Computed values

With HSE06 ΔSCF on r²SCAN+rVV10 geometries, we obtain for a C atom (bonded to 3 H and N; C-N 1.45 Å; one of 9 alike) of intact adsorbed Ta(NMe2)5 on bare monoclinic HfO2(-111) (coverage 0.76 per nm²) (remark: not checked against measurements; partly dissociated, with a bond stretched by over 18%) a ΔEb C 1s relative to C bonded to 3 H and N in PDMAT vapor of 0.13 eV.
Calculations on a C atom (in C7H9O3Ru; bonded to H, 2 C and Ru; one of 2 alike) of the adsorbed product of the step O-Ru(EtCp)* + O3 → O-Ru(EtCpO3)* (earlier: Ru(EtCp)(dmpd) binds at O-H and loses dmpd as Hdmpd; dmpd = 2,4-dimethylpentadienyl) on low-cristobalite SiO2 (101) facet terminated by single silanols at 4.9/nm² (coverage 0.61 per nm²) with HSE06 ΔSCF on r²SCAN+rVV10 geometries (remark: not checked against measurements; the product may have lower forms) yield a core-level C 1s binding-energy shift (relative to C bonded to H, 2 C and Ru in gaseous Ru(EtCp)(dmpd), C-C 1.43 Å, C-Ru 2.22 Å) of 0.44 eV.
With PBEsol ΔSCF on r²SCAN geometries, we obtain for N on C's site next to Si on C's site in 4H-SiC (P63mc) (4H polytype, charge +1, on the C site with 4 Si at 1.89 Å and the C site with 4 Si at 1.88 to 1.90 Å, atom: C with 4 Si at 1.88 to 1.91 Å, 3.0 Å from the defect) (remark: such values missed their lab check) a C 1s core-level shift relative to the same site in the perfect crystal of 0.55 eV and a C 1s core-level shift with respect to the site-averaged pristine bulk value of 0.58 eV.
Calculations on a C atom (in C9H17N2Zr; bonded to 3 H and N; one of 4 alike) of the adsorbed product of the step O-H* + ZrCp(NMe2)3 → O-Zr(C5H5)(NMe2)2* + HNMe2 on hydroxylated (0001) surface of α-Al2O3 with OH coverages of 5.1 nm⁻² (terminal) and 5.1 nm⁻² (bridging) (coverage 0.73 per nm²) with PBEsol ΔSCF on r²SCAN+rVV10 geometries (remark: not checked against measurements; the product may have lower forms) yield a XPS chemical shift of C 1s relative to carbon bonded to 3 H and N in gaseous cyclopentadienyl tris(dimethylamino)zirconium of 0.78 eV.
With PBEsol ΔSCF on r²SCAN+rVV10 geometries, we obtain for a C atom (in C8H21N2Si; bonded to 3 H and C; one of 5 alike) of reacted SiH2(NHtBu)2 (split into C8H21N2Si (on Cu and O) and OH (with O from the slab, with no bond to the surface)) on clean Cu2O(111) slab (coverage 0.81 per nm²) (remark: not checked against measurements; another termination may be more stable; the surface is metastable, as it has a lower form; includes a rearrangement of the slab; other products may be lower) a core-level C 1s binding-energy shift (relative to C bonded to 3 H and C in gaseous SiH2(NHtBu)2) of -0.49 eV.
With PBEsol ΔSCF on r²SCAN+rVV10 geometries, we obtain for a C atom (bonded to 2 H and 2 C) of intact adsorbed (3-aminopropyl)triethoxysilane on hydroxylated (-111) surface of monoclinic ZrO2 with 4.5 bridging OH groups per nm² (coverage 0.75 per nm²) (remark: not checked against measurements; a bond of the surface opens) a core-level C 1s binding-energy shift (relative to C bonded to 2 H and 2 C in gaseous APTES) of -0.09 eV.
Calculations on a C atom (bonded to O and 2 C) of intact adsorbed acetylacetone (enol) on clean β-Ga2O3(010) surface (coverage 0.73 per nm²) with r²SCAN ΔSCF on r²SCAN+rVV10 geometries (remark: not checked against measurements; the surface is metastable, as it has a lower form; at best metastable, as a reacted form is lower; a bond of the surface opens; less sure, as electrons probably drifted into a level that the hole pulls down) yield a C 1s core-electron binding energy shift (ΔCEBE) relative to C attached to O and 2 C in gas-phase 2,4-pentanedione, with bond lengths to heavy atoms of 1.25, 1.43 and 1.50 Å of -0.03 eV and a final-state (screening) part of the C 1s shift (relative to C bonded to O and 2 C in gaseous Hacac, 1.25, 1.43 and 1.50 Å from its heavy neighbours) of -1.70 eV.
With r²SCAN ΔSCF on r²SCAN+rVV10 geometries, we obtain for a C atom (bonded to H and 2 C, and to 2 W of the surface; one of 3 alike) of intact adsorbed HfCp(NMe2)3 on adsorbate-free W(110) (coverage 0.88 per nm²) (remark: not checked against measurements; partly dissociated, with a bond stretched by over 18%) a core-level C 1s binding-energy shift (relative to C bonded to H, 2 C and Hf in gaseous HfCp(NMe2)3, after adding the adsorbate-free surface's work function) of -0.86 eV, an initial-state part of the C 1s shift (relative to C bonded to H, 2 C and Hf in gaseous HfCp(NMe2)3, after adding the adsorbate-free surface's work function) of 1.76 eV and a final-state (screening) part of the C 1s shift (relative to C bonded to H, 2 C and Hf in gaseous HfCp(NMe2)3, after adding the adsorbate-free surface's work function) of -2.62 eV.
With PBEsol ΔSCF on r²SCAN+rVV10 geometries, we obtain for a C atom (bonded to O and Co, and to N of the surface; one of 2 alike) of intact adsorbed dicobalt hexacarbonyl tert-butylacetylene on clean β-Si3N4(0001) surface (coverage 0.67 per nm²) (remark: not checked against measurements; the surface is metastable, as it has a lower form; partly dissociated, with a bond stretched by over 18%; at best metastable, as a reacted form is lower; a bond of the surface opens; less sure, as electrons probably drifted into a level that the hole pulls down) a core-level C 1s binding-energy shift (relative to C bonded to O and Co in gaseous CCTBA, a mean over 6 such atoms) of -1.02 eV.
Calculations on a C atom (in C14H17Ru; bonded to H, 2 C and Ru; one of 5 alike) of the adsorbed product of the step Ru(EtCp)2 → C14H17Ru* + H* (Ru(EtCp)2 dissociates at a C-H bond of an ethyl's CH3) on adsorbate-free Ru(0001) (coverage 0.99 per nm²) with RPBE ΔSCF on r²SCAN+rVV10 geometries (remark: not checked against measurements; the product may have lower forms; the hole is probably overscreened in this small cell; a charge-transfer final state, so the main line may lie higher) yield a core-level C 1s binding-energy shift (relative to C bonded to H, 2 C and Ru in gaseous Ru(EtCp)2, the lower in binding energy of 2 such, after adding the adsorbate-free surface's work function) of 0.47 eV.
Calculations on a C atom (bonded to 2 H and 2 C) of intact adsorbed CpH on bare Rh(111) (coverage 1.01 per nm²) with r²SCAN ΔSCF on r²SCAN+rVV10 geometries (remark: not checked against measurements) yield a core-level C 1s binding-energy shift (relative to C bonded to 2 H and 2 C in gaseous CpH, after adding the adsorbate-free surface's work function) of -1.59 eV, an initial-state part of the C 1s shift (relative to C bonded to 2 H and 2 C in gaseous CpH, after adding the adsorbate-free surface's work function) of 1.22 eV and a final-state (screening) part of the C 1s shift (relative to C bonded to 2 H and 2 C in gaseous CpH, after adding the adsorbate-free surface's work function) of -2.81 eV.
With PBEsol ΔSCF on r²SCAN+rVV10 geometries, we obtain for a C atom (in C7H9; bonded to 2 H and 2 C) of the adsorbed product of the step Ru(EtCp)2 → Ru(EtCp)* + EtCp* on Ir(111), with a quarter layer of O in fcc hollows (2×2) (coverage 0.98 per nm²) (remark: not checked against measurements; the product may have lower forms) a core-level C 1s binding-energy shift (relative to C bonded to 2 H and 2 C in gaseous Ru(EtCp)2, after adding the adsorbate-free surface's work function) of -0.11 eV.
Calculations on a C atom (bonded to H and 2 C; one of 3 alike) of intact adsorbed pyridine on F–Si(100)(2×1) with one Si–F bond per dimer atom (coverage 0.85 per nm²) with HSE06 ΔSCF on r²SCAN+rVV10 geometries (remark: not checked against measurements; at best metastable, as a reacted form is lower; less sure, as electrons probably drifted into a level that the hole pulls down) yield a C 1s core-level shift with respect to C with H and 2 C neighbors in free pyridine, mean over 3 such atoms of 0.99 eV.
Calculations on a C atom (in C8H13Pt; bonded to 3 C and Pt) of reacted Pt(MeCp)Me3 (split into C8H13Pt (on Ge) and CH3 (on Ge)) on bare Ge(100), with buckled dimers (p(2×2)) (coverage 0.78 per nm²) with PBEsol ΔSCF on r²SCAN+rVV10 geometries (remark: not checked against measurements; other products may be lower) yield a core-level C 1s binding-energy shift (relative to C bonded to 3 C and Pt in gaseous Pt(MeCp)Me3) of -0.80 eV.
With r²SCAN ΔSCF on r²SCAN+rVV10 geometries, we obtain for a C atom (bonded to 2 H and 2 C; one of 2 alike) of intact adsorbed trimethyl(pyrrolidino)silane on adsorbate-free Cu(111) (coverage 0.67 per nm²) (remark: not checked against measurements) a core-level C 1s binding-energy shift (relative to C bonded to 2 H and 2 C in gaseous SiMe3(NC4H8), after adding the adsorbate-free surface's work function) of -0.83 eV, an initial-state part of the C 1s shift (relative to C bonded to 2 H and 2 C in gaseous SiMe3(NC4H8), after adding the adsorbate-free surface's work function) of 1.22 eV and a final-state (screening) part of the C 1s shift (relative to C bonded to 2 H and 2 C in gaseous SiMe3(NC4H8), after adding the adsorbate-free surface's work function) of -2.05 eV.